DFT results

beta-silicon carbide / Tersoff (force field) / total energy with respect to the P3m1 structure -28.50 meV atom⁻¹